1. Sb2TeS2 (Pnma, No. 62), temperature: 900, bands: hse06, carriers: holes, doping: 19: AMSET without the carriers' screening of phonons (r²SCAN's bands fitted to HSE06's, with spin-orbit coupling) p-type Seebeck coefficient S (10¹⁹ cm⁻³, 900 K, AMSET) 500 μV/K, (S²σ)_max for hole doping (AMSET, T = 900 K) 2.6 μW/(cm K²), doping-optimised p-type AMSET power factor along the most favourable axis at 900 K 3.5 μW/(cm K²), p-type power factor anisotropy at 900 K (AMSET, best-axis peak over worst-axis value at the same doping) 1.9, p-type zT_max at 900 K for an assumed κ_lat 0.20